Computed values

Q: What does r²SCAN give for P at a vacancy trap site in Pd in Fm-3m, cubic (P in 8-fold Pd coordination) (remark: run without spin, though r2SCAN would give the crystal moments; rough, from a coarse k-mesh)?
A: The Ω_rel is -0.3 Å^3.

Task: estimate the r2SCAN+rVV10 result for a free-standing (110) film of 10 cation layers cut from rock salt (Fm-3m) GaN (2×2 cell, with 3 H2O taken up on each face per 50 Å² cell) (remark: not checked against measurements; the film's outer layers changed phase).
Answer: magnitude of the cation off-centring relative to the anions, parallel to the surface, at the centre of the film 0.068 Å and magnitude of the out-of-plane cation off-centering relative to the anions at the slab center 0.000 Å

Task: estimate the r2SCAN ΔSCF result for a Ga atom (neighbours O at 1.91, 1.93, 1.94, 2.03, 2.09 and 2.20 Å; nearest metal Ga at 2.78 Å; 3.76 Å from the defect) at an O vacancy (charge +2; the missing O was bonded to 3 Ga; nearest metals Ga at 1.9 Å, Ga at 2.2 Å, Ga at 2.6 Å, In at 2.8 Å and Ga at 3.1 Å) in amorphous ternary oxide containing indium and gallium in a mole ratio of 1 to 2 (remark: not checked against measurements; a learned potential made the glass; includes a lasting rearrangement of the glass; without the cell's charged background, about 0.2 eV higher per unit of positive charge).
Answer: Ga 2p core-level binding energy shift relative to the Ga average in the defect-free film -0.08 eV

Q: What does r²SCAN give for a pair of Co atoms, each substituting for Cu, in Cu in Fm-3m, cubic (108-site supercell, r = 3.58 Å, lattice-site spacing 3.57 Å, 4 shared neighbours of the host, ↑↑ moments) (remark: a lower filling of the d orbitals may be missing)?
A: The μ(Co) is 1.87 μ_B.

Q: What does HSE give for a Ti substitutional on In in InAlP2 in P-4m2, tetragonal (remark: this method missed its lab check on levels)?
A: The 0–0 transition energy for electron capture starting from charge state +1 is 1.64 eV, the reorganization energy for electron capture by the q = +1 defect is 0.22 eV, the mean phonon energy of the q → q − 1 electron-capture transition with q = +1 is 42 meV, the lower limit on the Huang–Rhys factor for electron capture by a center of charge +1 is 5.3, the classical ΔE_b for nonradiative electron capture at charge +1 is 2.29 eV and the PL peak position for radiative electron capture by the +1 charge state is 1.42 eV.

Task: estimate the r2SCAN ΔSCF on r2SCAN+rVV10 geometries result for a C atom (bonded to H and 2 C; one of 3 alike) of intact adsorbed pyridine on O-precovered Ru(0001) (0.25 ML, hcp sites, 2×2) (at a coverage of 0.99/nm²) (remark: not checked against measurements).
Answer: core-level C 1s binding-energy shift (relative to C bonded to H and 2 C in gaseous pyridine, a mean over 3 such atoms, after adding the adsorbate-free surface's work function) -0.86 eV, initial-state part of the C 1s shift (relative to C bonded to H and 2 C in gaseous pyridine, a mean over 3 such atoms, after adding the adsorbate-free surface's work function) 1.38 eV and final-state (screening) part of the C 1s shift (relative to C bonded to H and 2 C in gaseous pyridine, a mean over 3 such atoms, after adding the adsorbate-free surface's work function) -2.24 eV

Q: What does r2SCAN+rVV10 give for ZrO2:(Ba,Mo) in the polar Pca2₁ phase, on 3.12% and 3.12% of cation sites respectively (stress-free, Zr30BaMoO64 SQS supercell, one configuration)?
A: The ECN of O is 3.2 and the average bond length l_av of O is 2.134 Å.

Task: estimate the r²SCAN result for interstitial Mo in amorphous Na2Si2O5 (in the +1 charge state, mean over the most stable site of each cell) (remark: a learned potential made the glass).
Answer: QTAIM charge of Mo 1.43 e and total magnetic moment 3 μ_B

Task: estimate the rev-vdW-DF2 result for the band of the Si-O stretch of OH bonded to Hf and Si (mixed with the torsion of OH bonded to Si; 2 modes per cell) at the reacting site before the step Hf-O-H* + ZrCl4 → Hf-O-ZrCl3* + HCl (earlier: HfCl4 binds at O-H and loses Cl as HCl, then H2O replaces the grafted group's Cl with OH, releasing HCl (three times)) on OH-terminated α-cristobalite SiO2(101) with 4.9 single Si-OH groups per nm² (A_cell = 1.6 nm²) (remark: not checked against measurements).
Answer: per-cell infrared absorption intensity for light polarized normal to the surface 18 km/mol

Q: What does LC-ωPBE-D3(BJ)/SMD//B3LYP-D4 give for the reaction of SiF3(SiH2CH3) with H2O in water to give SiH3(CH3) and SiF3(OH) (1 mol dm⁻³ in pure water, undissociated forms, no explicit solvent) (remark: checked against only a few measurements)?
A: The change in Gibbs energy on reaction at 25 °C is -104.7 kJ/mol.

Task: estimate the r2SCAN+rVV10 result for a C atom (bonded to H and 2 C, and to W of the surface; C-C 1.44 to 1.45 Å, C-surface W 2.52 Å; one of 2 alike) of intact adsorbed benzaldehyde on bare (110)-oriented tungsten surface (at a coverage of 0.88/nm²).
Answer: d_C-H 1.09 Å and height relative to the topmost heavy atom of the surface before adsorption 2.2 Å

Q: What does ωB97M-V/SMD//B3LYP-D4 give for Si–O bond cleavage in SiH2(GeH3)-OH (a cluster model of SiGe) by H3PO4 in aqueous solution (reactants plus 3 explicit H2O, etchant conc. 1 M, direct non-adduct route) (remark: this method missed its lab check; the change with temperature is unreliable)?
A: The free energy of activation ΔG_act (80 °C, max. rise from reactants or any prior minimum) is 77.9 kJ/mol, the log10 of the Eyring rate constant per bond (s⁻¹) at 80 °C and 1 M etchant is 1.3, the free energy of activation ΔG_act (160 °C, max. rise from reactants or any prior minimum) is 93.2 kJ/mol and the log10 of the Eyring rate constant per bond (s⁻¹) at 160 °C and 1 M etchant is 1.7.

Q: What does rev-vdW-DF2 give for an ordered monolayer of the carboxylic acid C19H38O2 (R-COOH → RCOO* + ½ H2, R = octadecyl) on bare CoSi2(111), ending in a Si-Co-Si trilayer (4.1 molecules per nm², 2 per cell) (remark: this kind of calculation missed its lab check; such tilts were far too large)?
A: The average tail tilt angle from the surface normal is 44.5 degrees.

Q: What does RPBE on r2SCAN geometries give for Rh diffusion by exchange with a vacancy in Mo3Si in Pm-3n, cubic (on the Mo sublattice, in a pair with one Mo vacancy) (remark: the same calculation in r2SCAN missed its lab check; an upper bound)?
A: The activation energy for diffusion with a frozen-in vacancy concentration is 1.99 eV.

Q: What does r2SCAN + harmonic transition-state theory give for Br_i migration in Ru2Al3 in I4/mmm, tetragonal (parallel to the (001) plane, where diffusion is fastest, p(Br2) = 1 bar, dilute limit, compound formation neglected) (remark: not checked against measurements; the small cell strains the interstitial, raising its energy; the small cell strains the saddle, raising its energy; reaching this path from the most stable site may cost more)?
A: The base-10 logarithm of the permeability in atoms per meter per second at 100 °C is -97.4, the base-10 logarithm of the permeability in atoms per meter per second at 400 °C is -46.3 and the base-10 logarithm of the permeability in atoms per meter per second at 800 °C is -22.6.

Q: What does rev-vdW-DF2 give for a W monomer on the bare TiN(111) surface with Ti termination (remark: the same calculation in r2SCAN+rVV10 missed its lab check on metal adatoms; the program warned about an electronic state)?
A: The E_ads (vs. isolated atom, negative = bound) is -6.159 eV.

Q: What does LAK on r2SCAN geometries give for an O atom (bonded to 2 In and 1 Ga at 1.88 to 2.16 Å) in In-Ga-Zn oxide (amorphous, 2:3:1 metal atomic ratio) (pristine structure from quench run 4) (remark: such values missed their lab check; a learned potential made the glass)?
A: The ¹⁷O quadrupolar coupling constant C_Q is 4.98 MHz.

Q: What does r²SCAN give for a B substitutional on Mg next to a Ga substitutional on Mg in B1 MgO (charge +2, Cs symmetry, local vibrational mode: the 4th highest of 4) (remark: its lab check passed, but had no case like this)?
A: The harmonic vibrational frequency shift on substituting ¹⁰B for the defect's ¹¹B is 21.2 cm-1.

Task: estimate the r2SCAN+rVV10 on rev-vdW-DF2 geometries result for an ordered monolayer of the sulfonic acid C10H5F17O3S (R-SO3H → RSO3* + H*, R = 1H,1H,2H,2H-perfluorodecyl, H* on a surface anion) on bare (101) surface of anatase TiO2 (surface density 3.45 molecules per nm², 2 in each cell) (remark: not checked against measurements).
Answer: average reaction energy per adsorbate (uncoated surface and gas as reference, negative = favourable) -2.74 eV

Task: estimate the r²SCAN result for Ga_i migration in TiSi in Pnma, orthorhombic (b < c < a) (remark: not checked against measurements).
Answer: E_m along [010] 1.98 eV, migration energy for three-dimensional diffusion 2.19 eV, transition-state solution energy of Ga, highest saddle, vs. elemental bulk Ga 6.15 eV, energy of the true interstitial relative to the lowest-energy configuration, in which it occupies a host site 0.24 eV and E_m for the direct interstitial mechanism, solute never residing on a host site 1.73 eV

Task: estimate the RPBE//rev-vdW-DF2 result for the Hf(NH2)F3 adsorbate on the Hf/N-terminated HfN(100) facet (remark: the same calculation in rev-vdW-DF2 missed its lab check).
Answer: formation energy referenced to solid Hf and gas-phase HF, NH3 and H2 -7.38 eV

Task: estimate the optB88-vdW//rev-vdW-DF2 result for the reaction ZrCpCl3* + AlH3* → ZrCpCl2* + AlH3Cl* on Al-terminated D023-ZrAl3(110) (remark: the same calculation in rev-vdW-DF2 missed its lab check; the saddle is mainly another motion than the bond's breaking; further bonds break past the saddle).
Answer: activation energy relative to the separately adsorbed reactants 0.54 eV

Task: estimate the PBEsol on HSE06 geometries result for an O vacancy (charge +2; 5.3 Å into the amorphous HfO2 from the interface; nearest its centre are O at 0.4 Å, Hf at 2.1 Å and Hf at 2.1 Å) in a stack of HfO2 on Si(001) (remark: atoms' shifts narrowly missed their lab check; one small model of the interface; includes a wider rearrangement of the stack; atoms move off their sites; the defect has rebonded away from its first site).
Answer: O 1s ΔBE due to the defect (initial state, single atom, r = 0.4 Å from the defect centre) 0.63 eV, defect-induced ΔE_B(Hf 4f) (initial state, one atom 2.1 Å from the defect center, lower of 2 distinct values there) 0.34 eV, defect-induced Hf 4f core-level binding energy shift (initial-state approximation, single atom at 2.1 Å from the defect centre, higher-valued of 2 groups there) 0.74 eV, Hf 4f ΔBE due to the defect (initial state, single atom, r = 2.2 Å from the defect centre) 0.41 eV, defect-induced O 1s XPS binding energy shift in the initial-state approximation for an atom located 2.6 Å from the center of the defect, ranked 3rd of the 3 types there in descending order of value 0.42 eV and initial-state O 1s BE shift due to the defect for the atom with the 2nd highest of 3 distinct values 2.6 Å from its center 0.61 eV

Task: estimate the RPBE//r2SCAN+rVV10 result for the reaction SiCl3* + H* → SiCl2* + HCl(g) (elimination from an adsorbed fragment; the group's Cl leaves with the other site's H) at two neighbouring atoms of a step's edge (Si-SiCl3 and Si-H) on otherwise H-covered Si(001)-2×1 with unrebonded SB steps (4.73 nm² cell) (remark: not checked against measurements; the path's product lies well above the lowest).
Answer: E_rxn to fully separated products 2.38 eV, reaction energy ΔE before by-product desorption, products adsorbed 2.46 eV and ΔE_des of the gaseous product -0.07 eV

Q: What does RPBE//rev-vdW-DF2 give for the dissociation of adsorbed CH2CHCHC into adsorbed CHCHCHC and H on Si/Ti-terminated C54 TiSi2(131) (a < b < c setting) (remark: the barrier may be far too high, as the path may not begin at the reactant's lowest pose)?
A: The transition-state energy relative to the adsorbed reactant is 1.24 eV.

Q: What does binary-encounter-Bethe (BEB) theory on G0W0 levels//ωB97X-D3(BJ) give for gaseous HNO3 (name: nitric acid) (remark: not checked against measurements)?
A: The Maxwellian-averaged ionization rate coefficient at an electron temperature of 2 eV is 4e-17 m³/s, the Maxwellian-averaged ionization rate coefficient at an electron temperature of 3 eV is 4.9e-16 m³/s, the Maxwellian-averaged ionization rate coefficient at an electron temperature of 5 eV is 4.5e-15 m³/s and the Maxwellian-averaged ionization rate coefficient at an electron temperature of 10 eV is 3e-14 m³/s.

Q: What does r2SCAN+rVV10 give for an adatom of N on free-standing monolayer GaSe (remark: the same atoms are lower as another defect; such values missed their lab check)?
A: The (+/0) CTL above the VBM is -0.14 eV, the (+/0) CTL below the CBM is 2.73 eV, the ε(+1/0) − E_vac is -6.22 eV, the (0/-) CTL above the VBM is 1.69 eV, the (0/-) CTL below the CBM is 0.90 eV and the ε(0/-1) − E_vac is -4.39 eV.

Task: estimate the HSE06 on r2SCAN geometries result for an O atom (neighbours Zn at 1.97 Å (which has 4 O), Zn at 2.04 Å (4 O), Zn at 2.04 Å (4 O), In at 2.26 Å (5 O); 2.97 Å from the defect) at an O vacancy with one H 2.4 Å away (charge 0; as H on metal; the missing O was bonded to 2 In and 1 Zn; the metals nearest to the vacant site are In at 1.8 Å, Zn at 1.8 Å, In at 2.4 Å, In at 3.1 Å and Zn at 3.7 Å) in amorphous ternary oxide containing indium and zinc in a mole ratio of 1 to 2 (remark: not checked against measurements; a learned potential made the glass; this form is never the stable one in HSE06).
Answer: A_iso(¹⁷O) -43.8 MHz, principal ¹⁷O HFCC (smallest in magnitude) -28.6 MHz, oxygen-17 principal hyperfine parameter A of intermediate magnitude -28.7 MHz and largest-magnitude principal value of the ¹⁷O hyperfine tensor -74.3 MHz

Task: estimate the r²SCAN result for a Zn atom (bonded to 5 O; 3.51 Å from the defect) at an O vacancy with one H 2.8 Å away (charge -1; as H on metal; the missing O was bonded to 1 In, 1 Ga and 2 Zn; the metals nearest to the vacant site are Ga at 1.5 Å, In at 1.8 Å, Zn at 2.7 Å, Zn at 2.9 Å and Zn at 3.0 Å) in In-Ga-Zn oxide (amorphous, 3:1:2 metal atomic ratio) (remark: such values missed their lab check; a learned potential made the glass; it may ionize in a larger cell; metals trap two of the electrons, and in HSE06 such forms are almost never as stable as charge +1).
Answer: ⁶⁷Zn quadrupolar coupling constant C_Q -19.9 MHz and η_Q 0.69

Task: estimate the rev-vdW-DF2//r2SCAN+rVV10 result for the removal of one surface atom as Ta(g) on O-adsorbed Ta(110) (θ = 13.0 O/nm², initially adsorbate-free surface) (A = 0.92 nm² per surface cell) (remark: not checked against measurements; an upper bound).
Answer: E_rem, lowest value among the sites found, any ligands sourced from the surface 8.28 eV

Q: What does PW6B95-D3(BJ)//ωB97X-D3(BJ) give for the reactant complex of the gas-phase ligand exchange Mo((CH3)3CN)2(N(CH3)2)2 + BH3 → MoH((CH3)3CN)2(N(CH3)2) + BH2N(CH3)2 (multiplicity = 1) (remark: not checked against measurements)?
A: The H(298 K) − ΣH(free reactants, 298 K) is -176.7 kJ/mol.

Q: What does harmonic transition-state theory on rev-vdW-DF2 give for the elementary step Al(CH3CH(CH2)CH3)3* + RuF5* → Al(CH3CH(CH2)CH3)3F* + RuF4* on RuAl(110) with mixed Al/Ru termination (remark: this method missed its lab check on barriers; close to its periodic image, so may depend on the cell's size; further bonds break past the saddle)?
A: The 200 °C forward rate constant per site at unit coverages, log10(k/s⁻¹) is 7.7, the 300 °C forward rate constant per site at unit coverages, log10(k/s⁻¹) is 8.4, the 400 °C forward rate constant per site at unit coverages, log10(k/s⁻¹) is 9.0 and the log10 of the reverse rate constant in s⁻¹ at 300 °C, per site at unit coverages is 1.9.